DFT results

| Formula | Space group | Case | Functional | Remark | Result | measured |
|---|---|---|---|---|---|---|
| tetragonal RuRh8 | #139 | under biaxial strain of -2% in the (001) plane | r²SCAN | - | N(E) within ~0.2 eV of E_F 1.059 states/eV per atom; E_strain 18.33 meV atom⁻¹; average in-plane stress (tensile positive) -10.70 GPa | - |
| trigonal CaSn2Se3 | #164 | - | r²SCAN | - | calculated density 5.205 g/cm3; mean NN distance 2.999 angstrom; lattice parameter a 4.252 angstrom; c 10.48 angstrom; average nearest-neighbor distance at the 6-coordinate Se site 3.013 angstrom | - |
| Zn2Sb2O7 | C2/m | +1.2% uniaxial strain along [001] | r²SCAN | - | hole eff. mass (directional harmonic avg.) 2.835 m_e; E_strain -0.078 meV atom⁻¹; uniaxial tensile stress (negative in compression) 0.460 GPa | - |
| rhombohedral B7N3As2Sb2 | #160 | - | r²SCAN | - | E_form 0.4 eV/atom | - |
| Sc4BiSe3 | Pmmm | - | r²SCAN | - | E_form -1.5 eV/atom | - |
| trigonal InB2P2Sb | #156 | - | MS2 | doubtful: it includes the strain energy of another functional's geometry | E_form 0.2 eV/atom | - |
| monoclinic disodium cyanamide (Na2CN2) | #12 | - | HSE | - | calculated E_gap 4.2 eV | - |
| tetragonal Sc4ZrZn5 | #123 | - | BEEF-vdW | - | E_form -0.3 eV/atom | - |
| orthorhombic NbWAl2Rh2 | #44 | - | GGA-PBEsol | - | elastic Debye temperature θ_D 430.6 K | - |
| triclinic C12H12Cl4AuN2 | #2 | at p = 2 GPa | vdW-DF3-opt2 | - | N(E) within ~0.4 eV of E_F 0.111 states/eV per atom | - |
| A15 Ta3Au | - | - | TPSS | - | N(E) within ~0.2 eV of E_F 1.492 states/eV per atom | - |
| rhombohedral tin disulfide (SnS2) | #166 | +2.4% uniaxial deformation along [1-100] | LDA | - | calculated E_g (direct) 1.184 eV | unstrained SnS2 (CdI2 type (C6), P-3m1): smallest direct gap 2.88 eV (direct transition, optical absorption) |